compound & symmetry & case & functional & remark & result \\
\hline
tetragonal Ni$_4$Co$_4$PtFe$_7$Pd$_4$ & I4mm & - & DFT (PBEsol) & - & density 10.29 g/cc; average distance from each atom to its closest neighbor 2.456 Å; unit cell dimension a 3.951 Å; lattice parameter c 30.65 Å; Fe–neighbour distance averaged over the 8 closest atoms 2.439 Å; Pt–neighbour distance averaged over the 8 closest atoms 2.622 Å \\
rhombohedral ordered CoGe$_{0.5}$Si$_{0.5}$ & R3 & point defect $\mathrm{Zn_{Ge}}$ (site 2 of 2), site fraction 1/8 & r2SCAN meta-GGA & - & ΔE$_{sub}$ -0.29 eV \\
tetragonal HgFr$_2$F$_2$Cl$_2$ & I4/mmm & (100) surface, 12.4 Å thick film & HSE06 hybrid DFT & - & ionization potential (IP) 6.33 eV \\
orthorhombic Al$_2$Cu$_4$TiSc & Fddd & - & r2SCAN meta-GGA & - & unit cell dimension a 8.592 Å; b lattice parameter 8.592 Å; lattice parameter c 12.10 Å \\
monoclinic BiAlS$_2$ & P2/c & (110) surface, 9.6 Å thick film & rev-vdW-DF2 & - & ionization potential (IP) 5.43 eV \\
Hf3Ir2CuAl3 & P31m & Pt substituting for Ir, 1 in 6 & BEEF-vdW & - & electronic DOS in a window of about ±0.4 eV centered on the Fermi energy 0.364 states/eV per atom \\
hexagonal Zn$_6$Mg$_6$Ca & P6/mmm & neutral point defect $\mathrm{Ca_{Zn}}$, 39 atoms per supercell & DFT (PBEsol) & - & electronic DOS in a window of about ±0.4 eV centered on the Fermi energy 0.344 states/eV per atom \\
tetragonal AlCu$_2$Ni & P4/mmm & - & MN15-L & - & electronic DOS in a window of about ±0.4 eV centered on the Fermi energy 0.393 states/eV per atom \\
tetragonal Nb$_3$Si$_2$ & P4/mbm & (100) surface, 6.7 Å thick film & PET-OMAD-S (machine-learned potential) & - & γ$_{surf}$ 2.59 J m-2 \\
V$_3$WSe$_8$ & - & neutral point defect $\mathrm{Va_{Se}}$ (site 3 of 4) in a sheet, 36 atoms per supercell & DFT (PBEsol) & - & electronic DOS in a window of about ±0.4 eV centered on the Fermi energy 0.513 states/eV per atom; electron spin polarization in an energy window around E$_F$ 0.16 %; total spin moment m$_s$ of the cell 8.011 Bohr magnetons; maximum local spin moment 0.833 Bohr magnetons \\
ZrGa2Al3 & C2/c & (001) surface, 7.8 Å film & DFT-LDA & - & workfunction 4.13 eV \\
trigonal BiOsBaO$_6$ & P312 & neutral point defect $\mathrm{O_{i}}$, 27 atoms per supercell, pure elements as reference & HSE06 hybrid DFT & doubtful: it includes the strain energy of another functional's geometry & ΔE$_f$ 0.45 eV \\
CaRh2Si2 & I4/mmm & - & DFT (PBEsol) & - & electronic DOS in a window of about ±0.2 eV centered on the Fermi energy 0.319 states/eV per atom \\
rhombohedral strontium fluorotitanate & R$\bar{3}$m & (11$\bar{2}$0) surface, 14.3 Å thick film & r2SCAN meta-GGA & - & ionization potential (IP) 9.74 eV \\
monoclinic Al$_3$Ga$_2$In$_2$N$_7$ & Cm & point defect $\mathrm{B_{Al}}$ (site 3 of 3), site fraction 1/6 & r2SCAN meta-GGA & - & unit cell dimension a 23.06 Å; b lattice parameter 3.201 Å; lattice parameter c 4.499 Å; ⟨d$_{NN}$⟩ (dopant site, 4-fold coordination) 1.703 Å; volume change per atom -3.160 % \\
AlSeI & C2/m & Te substituting for I, 1 in 12 & rVV10 & - & total spin moment m$_s$ of the cell 1 Bohr magnetons; maximum local spin moment 0.371 Bohr magnetons \\
orthorhombic InCa$_2$ & Pnma & (010) surface, 8.0 Å thick film & rev-vdW-DF2 & - & calculated band gap E$_g$ 0.00 eV \\
MgZn7O8 & C2/m & - & r2SCAN+rVV10 & - & calculated largest E$_g$ near the Fermi energy 1.877 eV; calculated HOMO-LUMO gap 1.877 eV \\
MgLaCoAl2 & P4/mmm & neutral Al-on-La antisite, 30-atom cell & HSE12s & - & electronic DOS in a window of about ±0.4 eV centered on the Fermi energy 0.402 states/eV per atom \\
monoclinic diindium pentatelluride & C2/m & - & PET-MAD-S 1.6+D3(BJ) (machine-learned potential) & - & incompressibility 20 GPa \\
hexagonal ordered Hf$_2$In$_{0.5}$Ga$_{0.5}$N & P$\bar{6}$m2 & - & optB88-vdW & - & electronic DOS in a window of about ±0.2 eV centered on the Fermi energy 0.302 states/eV per atom \\
trigonal NiMn$_2$O$_8$ & P$\bar{3}$ & atomically thin sheet, 1-layer & r2SCAN meta-GGA & doubtful: it includes the strain energy of another functional's geometry & heat of formation -1.15 eV per atom \\
monoclinic Pb$_4$S$_3$ & C2/m & - & DFT (PBEsol) & - & unit cell dimension a 6.815 Å; b lattice parameter 3.949 Å; lattice parameter c 13.87 Å; density 8.343 g/cc; average distance from each atom to its closest neighbor 2.890 Å; S–neighbour distance averaged over the 6 closest atoms 2.920 Å \\
rhombohedral ordered Y$_3$Sc$_{0.5}$Al$_{0.5}$N$_4$ & R$\bar{3}$m & neutral point defect $\mathrm{Al_{N}}$ (site 2 of 4), 48 atoms per supercell & r2SCAN meta-GGA & - & average nearest-neighbor outward relaxation at the defect site 0.256 Å; displacement d$_{max}$ of the most displaced host atom 0.268 Å \\